DFT results

Crystal; Space group; System; Functional; Remark; Conduction-band effective mass [m_e]
Rb2ZnH4; I4/mmm; -; PBEsol; -; 0.33
KAgHgS₂; C2/m, no. 12; (010) in-plane biaxial strain of +3%; r2SCAN; -; 0.23
AgMgInTe₃; Cm, no. 8; -; PBEsol; -; 0.07
CsBiSSe; R3m, no. 160; (0001) in-plane biaxial strain of -1.6%; HSE06; -; 0.22
ordered CsPbI₀.₇₅Cl₂.₂₅; Pm, no. 6; +3% biaxial (100) strain at constant perpendicular cell length; PBEsol; -; 0.83
CaPbMo₂O₈; I4̄, no. 82; -; SCAN; -; 2.01
MgSiO₃; P2₁/c, no. 14; (100) in-plane biaxial strain of +2%; r2SCAN; -; 0.44
C6H2Br2N2O; P212121; -; HSE06+D3(BJ); -; 3.64
CuAg₃Hg₂Si₂S₈; P1, no. 1; pressure: 1 GPa; BEEF-vdW; -; 0.18
AlAsSiS; P3m1, no. 156; -; r²SCAN+D3(BJ); -; 0.52
As4SO7; P-1; at 6 GPa; r²SCAN+D3(BJ); doubtful; 1.56
ordered Ba₁.₅Sr₀.₅GeO₃; P3̄m1, no. 164; (101̄0) in-plane biaxial strain of +1%; rev-vdW-DF2; doubtful; 0.74
InGaS₃; P6₁, no. 169; pressure: 1.5 GPa; PBEsol; -; 0.21
ZnSc3AsTe4; P1; -; r2SCAN; doubtful; 4.22
C6H8N2O4S; P21/m; -; rVV10; -; 2.78
Na₂SrSe₂; P3̄m1, no. 164; (112̄0) in-plane biaxial strain of -2%; PBEsol+D3(BJ); -; 0.22